Q: What does DFT (LDA) give for paramontroseite VO2 (space group Pnma) (+1.8% shear strain between [001] and [100])?
A: The net magnetization is 0.33 μB/atom.

Q: What does optB88-vdW give for Pt₂SiGe₃ (space group P3m1) (remark: without LO-TO splitting)?
A: The maximum zone-center phonon frequency (no LO-TO splitting) is 387 1/cm.

Q: What does TPSS give for Nb₃V (space group Fm3̄m) (on the lattice of TiNb3)?
A: The DOS near E_F (about ±0.2 eV) is 1.663 states/eV per atom and the ⟨v_F⟩ is 4.249 10⁵ m/s.

Q: What does DFT-PBEsol give for CGeSi8 (space group R3m) (remark: without LO-TO splitting)?
A: The maximum zone-center phonon frequency (no LO-TO splitting) is 723 1/cm.